Simulation summary

Al6CuTi in P4/mmm
functional: EAM (force field)
volume: 16.3 A^3/atom